crystal & symmetry & case & method & valence band maximum below the vacuum level [eV] \\
\hline
beta-gallia (100) & C2/m & 17.9 Å film & HSE06@PBE & 8.39 \\